Crystal  Case  Functional  Remark  Transition-state energy relative to the adsorbed state [eV]  ETS − E(separated reactants) [eV]  Reverse reaction barrier [eV]
otherwise H-covered Si(001)-2×1  reaction Ge2H6(g) → GeH3* + GeH3* (dissociative adsorption; GeH3 goes to the Ge atom and GeH3 to the Si atom) at neighbouring atoms of two dimers in one row (bare Si and bare Ge), 2.36 nm² cell  r2SCAN+rVV10  this method missed its lab check on barriers  0.57  0.02  2.60